DFT results

Formula; Space group; Case; Functional; Remark; Result
CaZrSb (calcium zirconium antimonide); I4/mmm; -; r2SCAN+rVV10; -; "shear modulus 36 GPa; Young's modulus 89 GPa"
K1 La2 Na1 O8 Ti1 V1; P4mm; -; HSE06; -; theoretical band gap 2.6 eV
intermetallic Li2Y3Au3; P6_3/mcm; -; r2SCAN; -; magnetic moment 0.0 μB/atom
orthorhombic GeS; -; -; DD-r2SCANH with spin-orbit coupling; -; excess of the least direct gap over the band gap by DD-r2SCANH 0.53 eV
Al1 Ge1 Se1; P-3m1; -; HSE06+D3; -; theoretical band gap 1.1 eV
SmHfTaO6 (samarium hafnium tantalum oxide); P2_12_12_1; (201)-oriented surface, against: GaAs; r2SCAN; "about 0.9 eV more on a face of like energy; 4f levels left out"; "semilocal ionisation energy 6.62 eV; semilocal electron affinity 1.88 eV"
HfZrO4 (hafnium zirconium oxide); P-4m2; -; r2SCAN; -; volume 11 Å³/atom
gamma2-Mn5Al8; -; -; r2SCAN; -; magnetic moment 0.3 μB/atom